DFT results

## scheelite-type yttrium orthovanadate, yttrium-site silver (Ag_Y), 1 in every 4 substituted
HSE06 results
cell length a: 5.011 Å
length of lattice vector c: 11.27 Å
mean dopant–neighbour distance over the 8 closest atoms: 2.420 Å
volume change per atom: 0.353 %

## hexagonal Ta4C2SbAs (P-6m2)
rMS-RPBEl results
DOS within ~0.4 eV of EF: 0.365 states/eV per atom

## YScAu2Ga2, thin (11-20)-oriented layer, thickness ≈ 9 Å, Hg substituted for the outermost Au
HSE06 results
work function φ: 4.52 eV

## rhombohedral Ca2BiS (R-3m), (11-20) slab, thickness t = 8.0 Å
LDA results
calculated Eg: 0.00 eV

## tetragonal CaPt2AlGe (P4/nmm), (100) slab, thickness t = 4.1 Å
HSE06 results
remark: doubtful: it includes the strain energy of another functional's geometry
surface energy per unit area: 1.04 J m⁻²

## tetragonal Ti2TaGe (P4/mmm)
PBEsol results
ΔEf: -0.42 eV per atom

## hexagonal Ti3Se4 (P63/m), titanium-site gallium (Ga_Ti), 16.7% Ga doping
r²SCAN+SOC results
DOS within ~0.4 eV of EF: 0.609 states/eV per atom

## orthorhombic Al8PAs6Sb (Pmm2), antimony-site selenium (Se_Sb), 1 in every 4 substituted
AM05 results
remark: doubtful: it includes the strain energy of another functional's geometry
substitutional energy: -0.66 eV

## monoclinic PbSnSSe (P21/m)
HSE06 results
calculated widest gap in the density of states around EF: 0.831 eV
calculated E_LUMO − E_HOMO: 0.831 eV

## tetragonal Mg2CdZnO4 (I-42m), (100) slab, thickness t = 9.4 Å
PBEsol results
ionization potential (IP): 6.10 eV

## Ta5MoPt10 (Immm)
PET-OMAD-S (machine-learned potential) results
Voigt–Reuss–Hill shear modulus: 111.8 GPa
VRH-averaged elastic modulus E: 292.8 GPa
highest phonon frequency at q = 0 for the cell used in the calculation: 221.1 1/cm
mixing enthalpy with respect to Cmmm Mo3Pt5 and Cmmm Ta3Pt5: -50.04 meV/atom
Poisson's ratio (Hill): 0.309
polycrystalline longitudinal sound velocity: 4.529 km s⁻¹

## hexagonal Ti3Ni3GeSi2 (P-62m), (10-10) slab, thickness t = 5.3 Å
r2SCAN results
surface energy per unit area: 2.84 J m⁻²